Q: What does r²SCAN give for YCo2Al9 [P6/mmm]?
A: The average volume of yttrium atoms by Bader partitioning is 19.5 Å³, the average volume of cobalt atoms by Bader partitioning is 33.9 Å³ and the average volume of aluminum atoms by Bader partitioning is 12.6 Å³.